DFT results

When the (13-1) surface of Zr15N16 (space group P-1) is calculated with r2SCAN (remark: on (13−1), O next to Zr, H to N), the dissociative chemisorption energy of H<sub>2</sub>O with fragments on neighbouring sites at the r²SCAN level is -1.83 eV. We ran r2SCAN on the (0 0 1) facet of monoclinic Hf<sub>2</sub>CoIn intermetallic (space group C2/m) (remark: on the Hf side of (001), O next to Hf, H to Co and Hf) and found that its dissociative chemisorption energy of H<sub>2</sub>O with fragments on neighbouring sites at the r²SCAN level is -3.58 eV. When the (11-20) facet of rhombohedral Ta<sub>4</sub>Ru intermetallic (space group R-3m) is calculated with r2SCAN (remark: on (11−20), next to Ta), the dissociative chemisorption energy of H<sub>2</sub>O with fragments on neighbouring sites at the r²SCAN level is -2.73 eV. We ran r2SCAN on the (0 1 1) facet of monoclinic NiPtGe<sub>2</sub> (nickel platinum germanide) (space group P2<sub>1</sub>/m) (remark: on (011), O next to Ge, H to Ni and Pt) and found that its dissociative chemisorption energy of H<sub>2</sub>O with fragments on neighbouring sites at the r²SCAN level is -0.57 eV. We ran r2SCAN on the (0 0 1) facet of monoclinic Ti<sub>2</sub>Ta<sub>2</sub>C<sub>3</sub> (titanium tantalum carbide) (space group C2/m) (remark: on (001), next to Ta and Ti) and found that its dissociative chemisorption energy of H<sub>2</sub>O with fragments on neighbouring sites at the r²SCAN level is -3.87 eV. When the (1 0 0) facet of monoclinic MnCoSi<sub>2</sub> (manganese cobalt silicide) (space group P2<sub>1</sub>) is calculated with r2SCAN (remark: on the MnSi side of (100), next to Mn), the dissociative chemisorption energy of H<sub>2</sub>O with fragments on neighbouring sites at the r²SCAN level is -0.26 eV. When the (011) surface of NiAuIn (space group Imma) is calculated with r2SCAN (remark: on (011), O next to In, H to Au and Ni), the dissociative chemisorption energy of H<sub>2</sub>O with fragments on neighbouring sites at the r²SCAN level is -0.25 eV. We ran r2SCAN on the (001) surface of HfTiN2 (space group P4/mmm) (remark: on the TiN side of (001), O next to Ti, H to N) and found that its dissociative chemisorption energy of H<sub>2</sub>O with fragments on neighbouring sites at the r²SCAN level is -1.07 eV. When the (100) surface of HfZr4N (space group C2/c) is calculated with r2SCAN (remark: on (100), next to Zr), the dissociative chemisorption energy of H<sub>2</sub>O with fragments on neighbouring sites at the r²SCAN level is -3.50 eV. We ran r2SCAN on the (10-14) facet of rhombohedral HfTaC<sub>2</sub> (hafnium tantalum carbide) (space group R-3m) (remark: on (10−14), O next to Hf, H to C) and found that its dissociative chemisorption energy of H<sub>2</sub>O with fragments on neighbouring sites at the r²SCAN level is -1.03 eV. When the (10-11) facet of AlB2-type manganese diboride (space group P6/mmm) is calculated with r2SCAN (remark: on (10−11), O next to Mn, H to B), the dissociative chemisorption energy of H<sub>2</sub>O with fragments on neighbouring sites at the r²SCAN level is -0.01 eV. When the (1 0 0) facet of monoclinic Li<sub>2</sub>Mn<sub>4</sub>N<sub>3</sub> (lithium manganese nitride) (space group P2<sub>1</sub>/c) is calculated with r2SCAN (remark: on the Li side of (100), O next to Li, H to Mn), the dissociative chemisorption energy of H<sub>2</sub>O with fragments on neighbouring sites at the r²SCAN level is -1.23 eV. When the (0 0 1) facet of orthorhombic Ta<sub>4</sub>Mo<sub>3</sub>Fe intermetallic (space group Pmmm) is calculated with r2SCAN (remark: on the TaFe side of (001), next to Fe and Ta), the dissociative chemisorption energy of H<sub>2</sub>O with fragments on neighbouring sites at the r²SCAN level is -2.68 eV. We ran r2SCAN on the (11-2) surface of Ni3Pt7 (space group C2/m) (remark: on (11−2), O next to Ni and Pt, H to Pt) and found that its dissociative chemisorption energy of H<sub>2</sub>O with fragments on neighbouring sites at the r²SCAN level is -0.52 eV. When the (1 3 1) facet of orthorhombic Ti<sub>2</sub>ZnGa<sub>3</sub> intermetallic (space group Cmmm) is calculated with r2SCAN (remark: on (131), O next to Ga and Ti, H to Ti), the dissociative chemisorption energy of H<sub>2</sub>O with fragments on neighbouring sites at the r²SCAN level is -1.58 eV. We ran r2SCAN on the (10-10) facet of hexagonal Pd<sub>5</sub>AuIn<sub>3</sub> intermetallic (space group P6<sub>3</sub>/mcm) (remark: on the Pd side of (10−10), O next to In and Pd, H to Pd) and found that its dissociative chemisorption energy of H<sub>2</sub>O with fragments on neighbouring sites at the r²SCAN level is -0.41 eV.